Simulation summary

| Crystal | Space group | Case | Method | Calculated E_gap [eV] | lab value |
|---|---|---|---|---|---|
| CdTe | - | [001]–[110] shear strain: +3% | LDA | 0.56 | unstrained CdTe (zinc blende, F-43m): band gap 1.5 eV |
| PInO3 | Pnma | - | HSE06 | 3.10 | - |
| KPbTa2O6 | Fm-3m | +2% strain applied along the [110] axis | HSE03 | 0.00 | - |
| CsKOsO4 | I-4 | - | r2SCAN | 1.61 | - |
| PbHfS3 | R-3 | lattice fixed to that of BaHfS3 | LDA | 1.26 | - |
| Y8AsPS4 | Amm2 | - | vdW-DF-C09 | 0.00 | - |
| ordered MgS0.8Te0.2 | I-4 | - | TASK | 4.82 | - |
| Co3AlCu2 | Amm2 | - | HSE06 | 0.00 | - |
| PtZrSe3Te | Pm | under uniaxial strain of +1.5% in the [001] direction, other dimensions fixed | r2SCAN+rVV10 | 0.00 | - |
| CoCu4Al2 | I4mm | - | HSE06 | 0.00 | - |
| Mg6Te5Se | C2/m | - | HSE06 | 1.17 | - |
| In5AsAlP7 | R3m | -2% biaxial strain parallel to (0001) | r2SCAN | 0.00 | - |